DFT results

Crystal; System; Functional; Remark; Eb = E_slab + E_atom − E_slab+atom [eV]
single Zn atom adsorbed on the H-passivated Si(100)-2×1 surface with one H per dimer atom; no chemical reaction with the support; r2SCAN+rVV10; this method missed its lab check; 0.27
single Mg atom adsorbed on clean MgO(100); no chemical reaction with the support; HSE06+D3(BJ)//r2SCAN+rVV10; the same calculation in r2SCAN+rVV10 missed its lab check; 0.62
single antimony adatom supported on monolayer HfS2 in the 1T phase; no chemical reaction with the support; HSE06+D3(BJ)//r2SCAN+rVV10; the same calculation in r2SCAN+rVV10 missed its lab check; 0.74
a single In adatom on monolayer MoTe2; unreacted with the surface; rev-vdW-DF2; the same calculation in r2SCAN+rVV10 missed its lab check; 1.18
a single Zn adatom on bare TiN(100); unreacted with the surface; r2SCAN+rVV10; this method missed its lab check; 0.41
single Mg adatom, θ-TaN(0001) with full NH coverage in place of the next N; no chemical reaction with the support; PBEsol; "the same calculation in r2SCAN+rVV10 missed its lab check; an idealized termination"; 1.69
a single Ta adatom on bare β-Si3N4(0001); unreacted with the surface; r2SCAN+rVV10; "this method missed its lab check; the intact adatom is only metastable; the surface is metastable, as it has a lower form"; 8.34
single Nb adatom on a free monolayer of MoS2, with one top S in 16 missing; no chemical reaction with the support; HSE06+D3(BJ)//r2SCAN+rVV10; the same calculation in r2SCAN+rVV10 missed its lab check; 6.06